Simulation summary

V2CoPt (P4/mmm) by r2SCAN+SOC => V orbital moment for magnetization along the c axis -0.005 μB, Co orbital moment for magnetization along the c axis 0.053 μB, Pt orbital moment for magnetization along the c axis 0.004 μB, orbital magnetic moment of vanadium with spins along [110] -0.001 μB, orbital magnetic moment of cobalt with spins along [110] 0.040 μB, orbital magnetic moment of platinum with spins along [110] 0.011 μB